CaCdCu (space group P4/nmm, No. 129)
functional: r2SCAN
phonon resistivity ρ$_{ph}$ perpendicular to c at T = 300 K: 8.670 μΩ-cm
phonon-limited resistivity along the c axis at 300 K: 24.24 μΩ-cm
total EPC strength λ: 0.304
electron mean free path λ (300 K): 11.70 nm